Calculated properties

[PBEsol on r²SCAN+rVV10 geometries] Mg-substituted rutile TiO2 (8-f.u. supercell, 1 Mg_Ti, 1 oxygen vacancy), lowest arrangement found, (110) film at +2% biaxial strain, space group P1, the ideal rutile cell's axes a ≤ b (remark: not checked against measurements; for one orientation of the dopants): average BEC of O along a = -2.59 e, average Born effective charge of O along the b axis = -2.70 e, mean Born effective charge Z*cc of O = -3.07 e
[r²SCAN+rVV10] coincidence interface of Mo(110) with Si-terminated 3C-SiC(111), matched at 6:5 surface cells, rotated by 19.5°, SiC strained by 2.3% and 0.2% (remark: not checked against measurements; an idealized interface; its electronic or magnetic state is unsure): W_sep for cleavage within the Mo, interfacial Mo layer left on the interface = 6.52 J/m2
[rev-vdW-DF2//r²SCAN+rVV10] methylated amorphous SiO2 as a model for SiOCH, with 2.8 Si–CH3 nm⁻² and 1.4 OH nm⁻², reaction O-H* + RuCpEt(CO)2 → O-RuEt(CO)2* + CpH (RuCpEt(CO)2 = dicarbonyl(cyclopentadienyl)(ethyl)ruthenium) at a full inhibitor layer of bis(dimethylamino)dimethylsilane (bound by SiMe2(NMe2)2 + H* → SiC4H12N* + C2H7N; 0.7 per nm²), 1.45 nm² cell (remark: not checked against measurements; one patch of a glass that a learned potential made; the slab may have a lower form): ΔETS (vs. separated reactants) = 1.20 eV, transition-state energy relative to the adsorbed state = 1.79 eV, shift of the transition-state energy by the inhibitor, inhibited less uninhibited surface, each at its best site = 0.60 eV, ΔE, separated reactants → adsorbed products = 0.94 eV, net reaction energy with reactants and products at infinite separation = 1.70 eV
[r²SCAN+rVV10] an adatom of Sb on free-standing monolayer PdSe2 (pentagonal) (remark: not checked against measurements): binding energy of the free neutral atom to the sheet (positive if bound) = 1.90 eV
[RPBE + transition-state theory with r²SCAN vibrations] VSi2 in P6222, #180, 0.2 at.% excess V (remark: the same calculation in r2SCAN missed its lab check on diffusion in compounds; leaves out a mechanism that could be faster; a lower path may exist): Ea(Si, ∥ c, 300 °C) for net transport, non-tracer = 1.97 eV, log10 D_Si (cm²/s) at 100 °C, ∥ c, net transport, not tracer = -28.9, log10 D_Si (cm²/s) at 300 °C, ∥ c, net transport, not tracer = -19.6, log10 D_Si (cm²/s) at 400 °C, ∥ c, net transport, not tracer = -17.0
[r²SCAN+rVV10//rev-vdW-DF2] SiOC(CH3)(CHC(CH3)(O)) adsorbed on Si-terminated PtSi(011) (axes b < a < c) (remark: the same calculation in rev-vdW-DF2 missed its lab check): ΔEf [CH4(g)/H2O(g)/SiH4(g)/H2(g) reference] = 3.45 eV
[PBEsol on r²SCAN+rVV10 geometries] substrate-free Hf0.5Zr0.5O2 film with a thickness of 8 cation layers, cut parallel to the (011) plane of the polar Pca21 crystal, polar axis c, Hf and Zr in alternate planes, at +3% biaxial strain, with 1 × (OH⁻ added on the positive face and H⁺ added on the negative face) per 40 Å² cell (remark: not checked against measurements; rough, as the bare film leaves this phase): ΔE per surface charge pair added by H2O uptake, vs. the bare slab (negative if favorable) = -0.836 eV
[LAK on r²SCAN geometries] amorphous In-Ga-Zn-O (In:Ga:Zn = 3:1:1), In atom (bonded to 5 O at 2.09 to 2.28 Å), defect-free, quenched sample 3 (remark: such values missed their lab check, which had only other elements; a learned potential made the glass): QCC C_Q for In-115 = -138 MHz
[r²SCAN+rVV10//rev-vdW-DF2] the reaction Mo(C6H6)(CO)3* → Mo(C6H6)(CO)2* + CO* on Mo(110) (remark: the same calculation in rev-vdW-DF2 missed its lab check; it probably has a faster way to split): activation energy (Ea) relative to the adsorbed reactant state = 0.48 eV, transition-state energy relative to the gas-phase reactant = -5.37 eV
[r²SCAN+rVV10] clean Ir(111), Br atom (bonded to 3 Ir of the surface) of reacted HBr (split into Br (on Ir) and H (on Ir)), coverage 0.98 per nm² (remark: other products may be lower): distance from Br to the nearest surface Ir atom = 2.57 angstrom, d_max(Br–Ir_surf) = 2.60 angstrom, z − z(top heavy atom of the adsorbate-free surface) = 2.0 angstrom
[PBEsol ΔSCF on r²SCAN+rVV10 geometries] clean Co(0001), surface Co atom (bonded to H and 9 Co; level with the adsorbate-free surface's top heavy atom; one of 3 alike) beside reacted HBr (split into Br (on Co) and H (on Co)), coverage 1.19 per nm² (remark: other products may be lower; about the mean of a spin-split line): Co 2p3/2 core-level shift with respect to the substrate line = -0.16 eV
[r²SCAN+rVV10] Ta/N co-doped ZrO2 (antipolar o-phase, Pbca, 3.12% Ta on cation sites, 1.56% N on anion sites), stress-free, one quasi-random Zr31TaO63N cell: average Bader charge per Ta atom = 2.96 e, average Bader charge per Zr atom = 2.69 e, average Bader charge per N atom = -1.63 e, average Bader charge per O atom = -1.34 e
[binary-encounter-Bethe (BEB) theory on Hartree-Fock orbitals with an ωB97M-V threshold] gaseous TiCl4(NCMe), name: (acetonitrile)tetrachlorotitanium (remark: not checked against measurements; Hartree-Fock's electronic state may differ from DFT's): Maxwellian EII rate coefficient at kT_e = 2 eV = 3.6e-16 m³/s, Maxwellian EII rate coefficient at kT_e = 3 eV = 3.5e-15 m³/s, Maxwellian EII rate coefficient at kT_e = 5 eV = 2.6e-14 m³/s, Maxwellian EII rate coefficient at kT_e = 10 eV = 1.4e-13 m³/s
[LAK + Boltzmann transport with a constant mean free path] LaB2C2 in P4/mbm, #127, r2SCAN structure (remark: the same calculation in r2SCAN missed its lab check): 1/(e·abs(mean RH)) at 295 K = 1.94 ×10²² cm⁻³, μ_Hall/ℓ (T = 295 K, MFP ℓ in nm) = 1.84 cm² V⁻¹ s⁻¹
[rev-vdW-DF2] loss of one N(CH3)2 ligand from Al(N(CH3)2)3Br* to form Al(N(CH3)2)2Br* + N(CH3)2* on the aluminum/scandium-terminated Al3Sc(111) facet (remark: this method missed its lab check): activation energy (Ea) relative to the adsorbed reactant state = 0.63 eV
[PBE0-D3(BJ)//ωB97X-D3(BJ)] reactant complex of the gas-phase reaction HfI4 + cyclo[NHSiH2NHSiH2] → Hf(cyclo[NSiH2NHSiH2])I3 + HI, singlet; second reactant: a molecular model of a silazane ring of two Si; surface modeled: silicon nitride (remark: not checked against measurements; a structure keeps a stray imaginary mode): enthalpy relative to the separated reactants at 298 K = -88.8 kJ/mol
[hybrid DFT (HSE06)] B20 RhSi in P213 (remark: not checked against measurements): specific Sharvin conductance, (001) plane = 0.0782 ×10¹⁵ S/m², specific Sharvin conductance, (110) plane = 0.0804 ×10¹⁵ S/m², specific Sharvin conductance, (111) plane = 0.0812 ×10¹⁵ S/m², mean ballistic G/A, averaged over all planes = 0.0803 ×10¹⁵ S/m²
[DD-RSH-CAM] 3R-InSe, point defect I_{Se}, on the 3a site with 3 In neighbours at a mean 2.65 Å (remark: this method missed its lab check): most positive thermodynamically stable charge state = 1 e, minimum stable charge q_min = 0.00 e
[LAK on r²SCAN geometries] amorphous Ga-Zn-O with Ga:Zn = 2:1, Zn atom (neighbours O at 1.94, 1.98, 2.05, 2.22 and 2.27 Å; nearest metal Ga at 3.12 Å; 3.34 Å from the defect) at an O vacancy holding one H (charge 0; as H on metal; the missing O was bonded to 2 Ga and 1 Zn; nearest metals Ga at 1.6 Å, Ga at 1.8 Å, Zn at 2.1 Å, Ga at 3.2 Å and Ga at 3.3 Å) (remark: not checked against measurements; a learned potential made the glass; the isotropic part lacks core polarization; this form is never the stable one in HSE06): isotropic HFCC of ⁶⁷Zn = 13.3 MHz, principal value of A(⁶⁷Zn) with the smallest magnitude = 11.9 MHz, intermediate-magnitude principal value of the ⁶⁷Zn hyperfine tensor = 12.5 MHz, principal ⁶⁷Zn HFCC (largest in magnitude) = 15.4 MHz
[rev-vdW-DF2//r²SCAN+rVV10] Si(100)-(2×1), with one H on each dimer atom, reaction Si-H* + SiH2I2 → Si-SiH2I* + HI (ligand exchange on a hydrogen-ended surface), 1.18 nm² cell (remark: not checked against measurements): E_ads before reaction (negative = bound) = -0.38 eV, net reaction energy including product desorption, from separated reactants to separated products = 0.35 eV, ΔE_rxn from the separated reactants to the adsorbed products, prior to desorption = 0.14 eV, energy cost of desorbing the gaseous product from the surface = 0.21 eV
[LAK] Ba5Ga5Sn in P-6m2, #187, r2SCAN structure: specific Sharvin conductance, (0001) plane = 0.155 ×10¹⁵ S/m², specific Sharvin conductance, (10-10) plane = 0.188 ×10¹⁵ S/m², specific Sharvin conductance, (11-20) plane = 0.200 ×10¹⁵ S/m², specific Sharvin conductance, (10-11) plane = 0.197 ×10¹⁵ S/m²
[a collision-limit estimate on CCSD(T)//PBE0-D3(BJ)] gas-phase reaction CoMe(CO)4 → CoMe(CO)3 + CO (remark: not checked against measurements; a ground state's spin is unsure; a large T1 diagnostic): log10 of the upper limit to the high-pressure-limit rate constant (s⁻¹) at 200 °C = 4.7, log10 of the upper limit to the high-pressure-limit rate constant (s⁻¹) at 300 °C = 7.2, log10 of the upper limit to the high-pressure-limit rate constant (s⁻¹) at 400 °C = 8.9
[r²SCAN-D4/SMD//B3LYP-D4] Si–N bond-breaking reaction between OH⁻ and a cluster mimicking silicon nitride (Si(NH2)F2-N(SiH3)2) under aqueous conditions, 3 further explicit waters, etchant at 1 mol/L, an alternative to the lowest path found, associative path (remark: this method missed its lab check; ωB97M-V's Si-N barriers are far below those from measured etch rates): Gibbs free energy barrier at 25 °C (largest rise from the reactants or any preceding minimum) = 59.6 kJ/mol
[DFT (r2SCAN)] an O vacancy with added NH near the interface of amorphous HfO2 on amorphous In2O3, 1.0 Å into the amorphous HfO2 from interface 1 (remark: one site in one model; a lower structure may be missing; the passivant doesn't stay bonded at the defect; its depth differs with its charge; not checked against measurements): ΔE_pass vs. gas-phase N2 and H2 molecules, negative if exothermic, EF at the mid-gap of a-In2O3 = 0.77 eV, ΔE_rxn for passivation from NH3 releasing H2 (exothermic negative), at mid-gap EF of amorphous In2O3 = 1.76 eV